Q: What does LDA give for NbPt3 (space group P21/m) (at 15 GPa)?
A: The density of states within about 0.4 eV of the Fermi level is 0.505 states/eV per atom.

Task: estimate the r²SCAN result for PdPbI6 (space group R-3m) (+0.75% biaxial strain in the (0001) plane).
Answer: energy relative to the unstrained cell 0.249 meV/atom and mean in-plane stress, positive in tension 0.115 GPa